Simulation summary

Q: What does r2SCAN give for the (010) surface of TiTaSi [Fddd]?
A: The E_vac − EF is 3.9 eV.